rev-vdW-DF2//r2SCAN+rVV10 predicts that the reaction Ru(tmm)(CO)3 → Ru(tmm)(CO)2* + CO (Ru(tmm)(CO)3 = tricarbonyl(trimethylenemethane)ruthenium) at a full inhibitor layer of acetic acid (bound by AcOH + OH* → C2H3O2* + H2O; 5.4 per nm²), less one molecule per cell, on non-crystalline Al2O3 with 7.2 surface OH groups per square nanometer (1.11 nm² periodic slab model) (remark: not checked against measurements; from a constrained structure, not a true saddle; one patch of a glass that a learned potential made; the reference layer relaxed to a lower form; the slab has a lower form) has a transition-state energy (relative to the separated reactants) of 2.98 eV, an activation barrier (from the adsorbed state) of 3.46 eV and a shift of the transition-state energy by the inhibitor (inhibited less uninhibited surface, each at its best site) of 2.11 eV.
HSE06-D3(BJ)//r2SCAN+rVV10 predicts that the reaction [C2H2N3]* + Ru(tmm)(CO)3 → [C2H2N3]Ru(tmm)(CO)2* + CO (Ru(tmm)(CO)3 = tricarbonyl(trimethylenemethane)ruthenium) at a full inhibitor layer of 1,2,4-triazole (bound by triazole + NH2* → C2H2N3* + NH3; 3.4 per nm²), less one molecule per cell, on amorphous Si3N4 with surface densities of 4.3 NH2 and 4.3 NH per nm² (1.16 nm² periodic slab model) (remark: not checked against measurements; from a constrained structure, not a true saddle; its edge-sharing tetrahedra may be unusually reactive; one patch of a glass that a learned potential made; the slab has a lower form) has a transition-state energy (relative to the separated reactants) of 0.34 eV and an activation barrier (from the adsorbed state) of 1.14 eV.
RPBE//r2SCAN+rVV10 gives the reaction O-Sn(NMe2)3* + OH → O-Sn(NMe2)2(OH)* + NMe2 (ligand's substitution by a radical; following O-H* + Sn(NMe2)4 → O-Sn(NMe2)3* + HNMe2; the grafted Sn is bonded to one O of the surface) on SiO2(101) surface (α-cristobalite) bearing 4.9 OH/nm² as single silanols (1.63 nm² simulation cell) (remark: not checked against measurements; the saddle may be that of another motion) a transition-state energy (relative to the separated reactants) of -1.35 eV and a reverse barrier (from the adsorbed products) of 0.46 eV.
rev-vdW-DF2//r2SCAN+rVV10 predicts that the reaction HfCl4 → HfCl3* + Cl* at a full inhibitor layer of (dimethylamino)dimethyl(octyl)silane (bound by SiMe2(nOct)(NMe2) → SiC11H26N* + CH3*; 1.3 per nm²) on clean (110) surface of tungsten (1.48 nm² periodic slab model) (remark: not checked against measurements; from a constrained structure, not a true saddle; the top may be a constrained point on the way into the layer) has a transition-state energy (relative to the separated reactants) of 0.09 eV and a shift of the transition-state energy by the inhibitor (inhibited less uninhibited surface, each at its best site) of 2.71 eV.
rev-vdW-DF2//r2SCAN+rVV10 gives the reaction HfCpCl3 → C5H4Cl3Hf* + H* (by C-H scission; HfCpCl3 = trichloro(cyclopentadienyl)hafnium) at a full inhibitor layer of (dimethylamino)trimethylsilane (bound by SiMe3(NMe2) → SiC5H14N* + ½ H2; 1.9 per nm²) on clean (0001) surface of ruthenium (1.57 nm² periodic slab model) (remark: not checked against measurements; the inhibitors move aside, over an unknown barrier; the top may be a constrained point on the way into the layer) a transition-state energy (relative to the separated reactants) of 0.40 eV and a shift of the transition-state energy by the inhibitor (inhibited less uninhibited surface, each at its best site) of 2.38 eV.
rev-vdW-DF2//r2SCAN+rVV10 gives the reaction [C4H10N]* + HfCl4 → Cl* + [C4H10N]HfCl3 at a full inhibitor layer of butylamine (bound by BuNH2 + OH* → C4H10N* + H2O; 4.2 per nm²), less one molecule per cell, on amorphous HfO2 with 6.7 OH per nm² (1.19 nm² cell) (remark: not checked against measurements; from a constrained structure, not a true saddle; one patch of a glass that a learned potential made; the constraint may raise the top; the products lie above the transition state) a transition-state energy (relative to the separated reactants) of -0.77 eV.